amorphous Ga-Zn-O with Ga:Zn = 5:1, O atom (bonded to 3 Ga; 2.87 Å from the defect) at an O vacancy holding one H (charge +1; as H on metal; the missing O was bonded to 3 Ga; nearest metals Ga at 1.6 Å, Ga at 2.0 Å, Ga at 3.0 Å, Ga at 3.1 Å and Zn at 3.3 Å) by HSE06 on r2SCAN geometries (remark: such values missed their lab check; a learned potential made the glass; includes a lasting rearrangement of the glass) → nuclear quadrupole coupling constant C_Q of ¹⁷O 6.13 MHz
wurtzite ZnO (P63mc), N on O's site next to S on O's site, in its lowest form at each charge by DFT (r2SCAN) (remark: not checked against measurements) → lowest principal value of the elastic dipole tensor for q = -1, EF = E_VBM (positive = expansive) 10.4 eV, elastic dipole tensor, middle principal component, q = -1, EF at VBM, positive if the defect expands the lattice 11.4 eV, maximum principal elastic dipole, charge -1, EF − E_VBM = 0 (positive for expansion) 11.8 eV
BAs (space group F-43m) doped with Zn to 2.3×10²¹ cm⁻³ (6.25% substitution of B), neutral dopants arranged periodically, fixed undoped r2SCAN cell, without spin-orbit interaction by HSE06 on r2SCAN geometries (remark: not checked against measurements) → number of free holes contributed by each dopant atom 1, calculated EC − EV of the undoped host 1.825 eV
breakup of surface-bound CH3OH into an adsorbed CH3O fragment and one hydrogen adatom on the scandium/silicon-terminated (010) face of ScSi (c the shortest axis, b the longest) by RPBE//rev-vdW-DF2 (remark: not checked against measurements) → surface reaction energy ΔE, each adsorbate in its own cell -1.20 eV
amorphous In-Ga-O with In:Ga = 2:1, O atom (neighbours In at 2.04 Å (which has 6 O), In at 2.09 Å (6 O), In at 2.18 Å (5 O)), defect-free quenched model 6 in its rearranged, lower-energy state, convolved with a 1 eV broadening function, energy axis calibrated on the observed ZnO peak by LAK with a full core hole on r2SCAN geometries (remark: not checked against measurements; a learned potential made the glass) → O K-edge absorption cross section at the 1st of 2 peaks 1.16 Mb, σ_abs at O K-edge peak 2 of 2 0.68 Mb
In-for-Si substitution near the interface of a-SiO2 capping a-InGaZnO4 (model 2), d = 0.3 Å from interface 1 into a-SiO2, local coordination 4 × O by TASK (remark: one site in one model; includes a wider rearrangement of the stack; involves a charge at which the stack's own anions bond to each other; not converged with the cell's size; the same calculation in HSE06 missed its lab check) → defect effective U parameter centered on charge state 0 0.79 eV
zirconium silicate (I41/amd), P substitutional on Si neighboring the Si vacancy (P_Si–V_Si), charge 0, spin 1/2, about Cs symmetry, nucleus: Zr with 8 O at 2.11 to 2.26 Å, 2.15 Å from the atom with the most spin by PBEsol on HSE06 geometries (remark: the isotropic part is numerically unsure by about 3 MHz; the isotropic part lacks core polarization) → isotropic hyperfine parameter a for zirconium-91 4.89 MHz
Ge(100)-2×1 with the dangling bond of every dimer atom saturated by one H, etch step (*Ge)2(*GeH)Ge• + Cl2(g) → (*Ge)2(*GeH)GeCl + Cl(g) (the dangling bond taking Cl from Cl2), computational cell spanning 1.28 nm² in the surface plane by r2SCAN+rVV10 (remark: other bonds change too; without the halogen atom's spin-orbit coupling) → ZPE contribution to the overall reaction energy (reactants and products both separated) 0.00 eV
α-cristobalite SiO2(101) with a single-silanol density of 4.9 nm⁻², band of the O-H stretch of hydrogen-bonded OH bonded to Si (one mode per cell) at the reacting site after the step O-HfCl3* + MeOH → O-HfCl2(OMe)* + HCl (earlier: HfCl4 binds at O-H and loses Cl as HCl), cell covering 1.6 square nanometres by DFT-PBEsol (remark: not checked against measurements; the product may have lower forms; rough, from few k-points) → integrated IR absorption intensity per cell, summed over both in-plane polarisations 1400 km/mol
amorphous GeS2, one NH3 molecule, at one cell's bottleneck, centred 2.67 Å from the nearest atom of the undisturbed glass, closest contact H to S 2.60 Å by transition-state theory on r2SCAN+rVV10 (remark: not checked against measurements; a learned potential made the glass; one of the path's saddles is unconfirmed, so the barrier may be too low; a lower path may be missing; uncertain by an order of magnitude or more; a real film may be far more permeable) → common logarithm of that cell's permeation coefficient in mol/(m s Pa) for a dilute gas at 200 °C -14.8, common logarithm of that cell's permeation coefficient in mol/(m s Pa) for a dilute gas at 400 °C -14.6
alpha-aluminum oxide, Mo substitutional on Al (Mo_Al), +2 charge state, S = 1/2, symmetry close to C1 by PBEsol on HSE06 geometries → net spin magnetization summed over all Al sites 0.03 electrons, net spin magnetization summed over all Mo sites 0.73 electrons, net spin magnetization summed over all O sites 0.24 electrons
amorphous In-Ga oxide (In:Ga = 1:5), O atom (neighbours Ga at 1.87 Å (which has 4 O), Ga at 1.93 Å (4 O), Ga at 1.95 Å (5 O); 2.26 Å from the defect) at an O vacancy (charge 0; the missing O was bonded to 1 In and 2 Ga; nearest metals Ga at 1.6 Å, Ga at 2.1 Å, In at 2.2 Å, Ga at 3.0 Å and Ga at 3.3 Å) by r2SCAN with half a core hole (remark: such values missed their lab check; a learned potential made the glass) → ΔE_onset (O K-edge XAS, relative to the same atom without the defect) -0.29 eV, ΔE_centroid (O K-edge XAS, relative to the same atom without the defect) 0.25 eV
3R-molybdenum disulphide (R3m), I substitutional on S (I_S), 3a site, CN = 3 (Mo), d_avg = 2.40 Å by hybrid DFT (HSE06) (remark: this method missed its lab check) → (0/+) level relative to the valence band maximum 0.93 eV, (0/+) level's depth below the conduction band minimum 0.37 eV
wurtzite GaN (P63mc), Ca on Ga's site next to Mg on Ga's site, charge -1, spin 1/2, about Cs symmetry, nucleus: Ga with 4 N at 1.93 to 1.95 Å, 4.65 Å from the atom with the most spin, mean of 2 alike by hybrid DFT (HSE06) (remark: the isotropic part lacks core polarization) → smallest-magnitude principal value of the ⁶⁹Ga hyperfine tensor -2.54 MHz, intermediate-magnitude principal value of the ⁶⁹Ga hyperfine tensor -2.68 MHz, largest-magnitude principal value of the ⁶⁹Ga hyperfine tensor 4.91 MHz
ordered Mg0.125Zn0.875Se (F-43m), interstitial Al atom (Al_i), ordered phase of the alloy by r2SCAN with HSE06 band edges (remark: a lower state may be missing; the guest may have taken a host atom's site) → zero-phonon line for hole capture in charge state +1 1.27 eV, Franck–Condon shift for hole capture at charge +1 0.61 eV, emission bandwidth at 300 K for hole capture by a center of charge +1 0.44 eV
TaSi2 (P6222), dissolved Re, rich limits set by the pure elements or spontaneous vacancies, ignoring other compounds by PBEsol on r2SCAN geometries (remark: not checked against measurements) → activation energy for interstitial diffusion at equilibrium under Ta-rich conditions, referenced to the most stable site 5.24 eV, activation energy for interstitial diffusion at equilibrium under Si-rich conditions, referenced to the most stable site 6.98 eV
gas-phase oxidative addition Ru(cod)(CO)2 + HCl → RuH(cod)Cl(CO)2, cod: 1,5-cyclooctadiene by ωB97X-D3(BJ) → partial charge on the product's ruthenium atom (Hirshfeld scheme) 0.30 e
short-circuited W(110)/Pca2_1-ZrO2(001)/W(110) heterostructure, 8 cation planes thick, bcc W strained to fit the film, abrupt single-domain model, polarization counted from cubic fluorite, with 1/2 N added for each outermost cation at its top interface, at the top electrode by r2SCAN+rVV10 (remark: this method missed its lab check; includes any change in the interface's bonding) → switching-induced shift of the electron injection barrier (P away from minus toward the electrode) 0.02 eV, effective screening length 0.002 angstrom
Ni at the (20-21)[1-210] symmetric tilt grain boundary in hcp Ru, one solute atom per 0.72 nm² by RPBE (remark: the same calculation in r2SCAN missed its lab check) → segregation energy at the preferred site with respect to the substitutional position in bulk Ru (negative = exothermic) -0.37 eV
surface of amorphous HfO2, initially bare, where 2.5 O per nm² are each replaced by 2 Br, recoil ejection of Hf from the surface, outward kick perpendicular to the surface on the Hf atom (3 Hf-O plus 4 Hf-Br surface bonds, 1.62 Å below the top atom), 1.19 nm² supercell at 0 K by r2SCAN molecular dynamics (remark: not checked against measurements; may be off, as the trajectory didn't conserve energy well; it passes close to another atom; a learned potential made the glass) → threshold recoil energy at which the Hf leaves as HfBr4 11.9 eV
transformation of Zr(OH)3(OZrF2(OH)) into ZrF2(OH)2 and Zr(OH)4 by reaction with H2O under aqueous conditions, undissociated species, c = 1 mol/L, pure H2O as implicit solvent only by ωB97M-V/C-PCM//B3LYP-D4 (remark: checked against only a few measurements) → free energy of reaction ΔGr (T = 25 °C) -4.8 kJ mol⁻¹
Sn-substituted Pca2₁ ZrO2, 6.25% of cation sites, (111) film, 0% biaxial strain, Zr30Sn2O64 SQS cell, homogeneous polarization switching via Pbcm with O crossing the cation planes by r2SCAN+rVV10 (remark: not checked against measurements) → polarisation switching barrier 133.5 meV per formula unit, ΔE between final and initial polarization states, E_final − E_initial, with dopants kept on their original sites 0.2 meV per formula unit, spontaneous polarization Ps (half the switched charge along c) 68.6 μC/cm2, spontaneous polarization Ps perpendicular to the film plane 40.0 μC/cm2
Ir(111) + 0.25 ML O (fcc hollow, 2×2) + 7.9 F/nm², simulation cell with a 1.02 nm² cross-section parallel to the surface by rev-vdW-DF2//r2SCAN+rVV10 (remark: a rebuilt layer, which a real surface needn't reach; r2SCAN+rVV10 missed its lab check on level shifts) → surface work function 7.91 eV, Δφ vs. the unmodified surface 2.06 eV
glassy LaAlO3, reaction Al-O + CH3OH → Al-OCH3 + H-O of one molecule with one Al-O bond, minimum from a search over such bonds by PBE0-D3(BJ) on r2SCAN+rVV10 geometries (remark: barely checked against measurements; a learned potential made the glass; probably about 0.2 eV too low, to judge by coupled cluster on molecules; the search is unsure in glasses with a metal; the molecule may have easier ways to react; the attacked bond doesn't fully break) → saddle-point energy (isolated molecule + pristine glass taken as zero) 0.43 eV
[Zr(OH)4(H2O)2](aq) + C7H5NO4 ⇌ [Zr(C7H3NO4)(OH)2(H2O)2](aq) + 2 H2O, ligand, in any protonation state: dipicolinate by ωB97M-V/SMD//B3LYP-D4 with 12 explicit outer waters (remark: not checked against measurements, and ωB97M-V/SMD's mean absolute error on binding constants is 2.5 log units) → log K value for the reaction at 25 °C 18.0, standard Gibbs energy of reaction (ΔrG°) at 25 °C -103.0 kJ mol⁻¹
clean Ni(111), surface Ni atom (bonded to H and 9 Ni, and to N of the adsorbate; 0.2 Å above the adsorbate-free surface's top heavy atom) beside the adsorbed product of the step N2H4 → NHNH2* + H* (N2H4 dissociates at a bond to H), at a coverage of 1.20/nm² by RPBE ΔSCF on r2SCAN+rVV10 geometries (remark: its calibration, in a metal, may not carry over; the product may have lower forms; about the mean of a spin-split line) → Ni 2p3/2 BE (vs. EF, one-point calibration to experiment) 852.22 eV
tetragonal STO, Tc substitutional on Ti (Tc_Ti), total magnetic moment 3 μB for q = 0 and 2 μB for q = -1 by DFT (r2SCAN) (remark: one charge would lose its carrier to a band; depends on the cell's size; may include a distortion of the host itself; such energies were too low in their lab check) → vertical photoionisation energy for electron release from charge state -1 0.30 eV, vertical emission energy for radiative hole capture at charge state -1 2.01 eV
Rh (Fm-3m), in tension along [211], other stresses relaxed by DFT (r2SCAN) (remark: not checked against measurements; run without spin, though a magnetic state lies lower at the highest stress; approximate; only a few wavevectors were tested) → true stress at the onset of the first instability (soft phonon mode) 24.1 GPa, tensile engineering strain at first instability 7.9 %
bixbyite In2O3 (Ia-3), Ag on In's site, on the In site with 6 O neighbours at a mean 2.19 Å, net spin 0 μB at charge 0 and 1 μB at charge -1 by DFT (r2SCAN) (remark: such values missed their lab check) → lattice relaxation energy in charge state 0, starting from the relaxed structure of charge state -1 0.77 eV, Huang–Rhys factor for lattice relaxation after the charge-state change -1 → 0, evaluated in charge state 0 17, effective phonon energy ħΩ in charge state 0, along the 0/-1 configuration coordinate 40 meV, lattice relaxation energy in charge state -1, starting from the relaxed structure of charge state 0 0.87 eV, Huang–Rhys factor for lattice relaxation after the charge-state change 0 → -1, evaluated in charge state -1 20, effective phonon energy ħΩ in charge state -1, along the 0/-1 configuration coordinate 38 meV
LaF3(0001), reaction La* + 3 F* + 2 CH3CN(g) → La vacancy + LaF3(CH3CN)2(g) at a top La atom (originally bonded to 9 F), simulation cell with a 1.33 nm² cross-section parallel to the surface by RPBE//r2SCAN+rVV10 (remark: not checked against measurements) → ΔE_rxn per atom removed (overall reaction) 2.06 eV
bare Si(100), with buckled dimers (p(2×2)), N atom (bonded to 2 C and Zr, and to Si of the surface; one of 2 alike) of intact adsorbed Zr(NEtMe)4, coverage 0.42 per nm² by r2SCAN+rVV10 (remark: partly dissociated, with a bond stretched by over 18%) → min. N-C bond distance 1.48 angstrom, longest N-C bond distance 1.49 angstrom, N–Zr bond length 2.43 angstrom, r(N_ads–Si_surf) 1.85 angstrom, vertical offset Δz from the highest non-H atom of the pre-adsorption surface 1.3 angstrom
hafnium silicate (I41/amd), Co substitutional on Hf (Co_Hf), charge 0, spin 5/2, about Cs symmetry, nucleus: O with 1 Si at 1.62 Å, 1 Co at 2.10 Å and 1 Hf at 2.10 Å, 2.1 Å from the atom with the most spin, mean of 2 alike by hybrid DFT (HSE06) → smallest-magnitude principal value of the ¹⁷O hyperfine tensor -5.59 MHz, principal component of A(¹⁷O) with the second-largest magnitude -6.32 MHz, principal component of A(¹⁷O) with the largest absolute value -20.5 MHz, core-polarization contribution to the ¹⁷O isotropic hyperfine coupling constant 3.68 MHz